At the HSE06-D3//r2SCAN+rVV10 level, pyrrolidine adsorbed on α-cristobalite SiO2(101) with 4.9 single silanols per nm² (coverage 0.61 per nm², intact) (remark: the same calculation in r2SCAN+rVV10 missed its lab check) shows a binding energy to the surface (negative if bound) of -0.99 eV.
According to rev-vdW-DF2//r2SCAN+rVV10, BCl3 on the pristine bixbyite In2O3 (111) surface (coverage 0.56 per nm², intact) (remark: not checked against measurements; at best metastable, as a reacted form is lower in r2SCAN+rVV10) has a binding energy to the surface (negative if bound) of -2.16 eV.